Simulation summary

| Compound | Space group | Theory | Remark | Formation energy [eV atom⁻¹] |
|---|---|---|---|---|
| Na4Fe4PAs3 | Pmm2 | DFT (LDA) | doubtful: it includes the strain energy of another functional's geometry | -0.4 |
| RbSrFe$_{4}$As$_{4}$ | C2/m, #12 | SevenNet-l3i5 (machine-learned potential) | - | -0.4 |
| Pb$_{2}$BiTaO$_{6}$ | Pmm2, #25 | vdW-DF-cx | - | -1.8 |
| MgCdZnSe3 | P3m1 | DFT (r2SCAN) | - | -1.0 |